- ZrN (zirconium nitride) (Fm-3m, no. 225), Mo solute, rich limits set by the pure elements or spontaneous vacancies, ignoring other compounds: r2SCAN (remark: this method missed its lab check) equilibrium activation energy of diffusion by Zr vacancies, from its most stable site (Zr-rich) 6.00 eV, equilibrium activation energy of diffusion by Zr vacancies, from its most stable site (N-rich) 3.78 eV